Ag2LiGe, (110)-oriented film, about 9 Å thick, with Mg for the outermost Ag | DFT-LDA | work function Φ: 3.86 eV
D022 Al3Nb(100) surface, 3.8 Å film | r2SCAN meta-GGA | work function Φ: 4.20 eV
Si5CGe4 [R3m], (11-20) surface, 5.6 Å film | GGA-PBEsol | work function Φ: 4.71 eV
L10 FeNi(110) surface [P4/mmm], 7.0 Å film | r2SCAN meta-GGA | work function Φ: 4.60 eV
Nb2C, (10-10)-oriented film, about 8 Å thick, with V for the outermost Nb | GGA-PBEsol | work function Φ: 3.47 eV
ReSTe(001) surface [F-43m], 5.0 Å film | GGA-PBEsol | work function Φ: 4.80 eV
AgSe, (110)-oriented film, about 10 Å thick | GGA-PBEsol | work function Φ: 5.88 eV
MnCo2 [P-3m1], (0001) surface, 17.6 Å film | GGA-PBEsol (remark: doubtful) | work function Φ: 5.01 eV
Pt3Sc2Si2(010) surface [Pbam], 8.7 Å film | r2SCAN meta-GGA | work function Φ: 3.75 eV
Li, (110)-oriented film, about 11 Å thick, with Sc for the outermost Li | GGA-PBEsol | work function Φ: 3.13 eV
ordered HfVS1.5Se2.5, 2D slab | DFT-LDA (remark: doubtful) | work function Φ: 5.62 eV
GeSb2SeTe3 [R3m], 2D slab, 2 layers | rev-vdW-DF2 (remark: doubtful) | work function Φ: 5.24 eV
Ti3MoSi2C6 [C2], (100) surface, 4.8 Å film | r2SCAN meta-GGA | work function Φ: 4.25 eV
Sn3SeTe2(010) surface [C2/m], 6.6 Å film | DFT-LDA | work function Φ: 4.43 eV
ε-FeSi-type NiSi(001) surface, 4.5 Å film | GGA-PBEsol | work function Φ: 4.80 eV; vs experimental value: NiSi (Pnma): work function 4.7 eV
NiCu4 [C2/m], (100) surface, 10.7 Å film | PW91 | work function Φ: 4.51 eV
Ni3Pd2(001) surface [C2/m], 10.9 Å film | GGA-PBE | work function Φ: 4.84 eV
NiCo(110) surface [P4/mmm], 3.5 Å film | GGA-PBEsol | work function Φ: 4.92 eV
NiPt2Fe(110) surface [Pmmm], 4.3 Å film | optB88-vdW | work function Φ: 5.17 eV
Au3Na2(100) surface [Immm], 7.1 Å film | GGA-PBE | work function Φ: 4.02 eV
InSb, (110)-oriented film, about 14 Å thick, with N for the outermost Sb | PBEsol+D3(BJ) | work function Φ: 4.43 eV
ordered W0.5Mo0.5(010) surface [Cmmm], 6.7 Å film | rev-vdW-DF2 | work function Φ: 4.95 eV
Mg2PdPt(010) surface [C2/m], 4.5 Å film | GGA-PBE | work function Φ: 3.88 eV
FeI2, Ga substituting for Fe in a sheet, under +0.5% of biaxial strain in its plane, 14.3% Ga | GGA-PBE (remark: not the ground state) | work function Φ: 4.78 eV